{"formula": "shorted FeCAP made of (001)-oriented Pca21 Hf₀.₅Zr₀.₅O₂ and (100)-oriented, oxygen-terminated IrO₂ electrodes", "case": "6 cation planes thick, ordered alloy, rutile IrO2 strained to fit the film, abrupt single-domain model, polarization counted from cubic fluorite, polarity named as it started, at the interface that the polarization points away from", "xc": "r2SCAN+rVV10", "remark": "not checked against measurements; the film distorted out of its phase; the film reconstructed here", "distance along the interface normal from the film's last cations to the 1st electrode layer [angstrom]": 1.65, "Δz_buckling (first electrode layer) [angstrom]": 0.35, "Bader charge per unit area of the electrode half nearer the interface [e/nm²]": -1.19, "average Bader charge per O atom in the film's outermost O layer [e]": -1.10, "largest outward offset of the film's O from its terminal cation layer [angstrom]": 1.44}
{"formula": "shorted FeCAP made of (001)-oriented Pca21 Hf₀.₅Zr₀.₅O₂ and (111)-oriented, tantalum-terminated TaN electrodes", "case": "10 cation planes thick, ordered alloy, rock-salt TaN strained to fit the film, abrupt single-domain model, polarization counted from cubic fluorite, at the interface that the polarization points away from", "xc": "r2SCAN+rVV10", "remark": "not checked against measurements; an electrode reconstructed", "distance along the interface normal from the film's last cations to the 1st electrode layer [angstrom]": 2.83, "Δz_buckling (first electrode layer) [angstrom]": 0.09, "Bader charge per unit area of the electrode half nearer the interface [e/nm²]": 5.07, "average Bader charge per O atom in the film's outermost O layer [e]": -1.36, "largest outward offset of the film's O from its terminal cation layer [angstrom]": 1.57}